{"formula": "TaW3C2N2", "sg": "P3m1", "xc": "PBEsol", "bulk resistivity at room temperature [uOhm cm]": 48.5}
{"formula": "Pt4Co", "sg": "#87", "xc": "PBEsol+SOC", "net magnetic moment μ [μB/atom]": 0.56}
{"formula": "SnTe", "sg": "#186", "xc": "HSE06", "calculated E_g [eV]": 0.00, "lab value": "SnTe (phase not stated): band gap 0.3 eV (8e+20 carriers per cm³, 4.2 K, p-type, tunnelling)"}
{"formula": "MoNb", "sg": "#74", "xc": "HSE06", "electronic DOS in a window of about ±0.4 eV centered on the Fermi energy [states/eV per atom]": 0.593}
{"formula": "GaNaSe2O8", "sg": "#12", "xc": "PBEsol", "remark": "without LO-TO splitting", "maximum zone-center phonon frequency (no LO-TO splitting) [cm^-1]": 963}
{"formula": "Pt2Ti", "sg": "#139", "case": "same cell size and shape as HfPt2", "xc": "HSE06", "electronic DOS in a window of about ±0.2 eV centered on the Fermi energy [states/eV per atom]": 0.391, "mean Fermi speed [10⁵ m/s]": 3.870}
{"formula": "AuCrHf2C", "sg": "#123", "case": "under 4 GPa", "xc": "HSE06", "remark": "without LO-TO splitting", "maximum zone-center phonon frequency (no LO-TO splitting) [cm^-1]": 803}
{"formula": "MoBaO4", "sg": "#141", "xc": "PBEsol", "remark": "doubtful", "harmonic average of the effective mass of holes over crystal directions [m_0]": 2.551}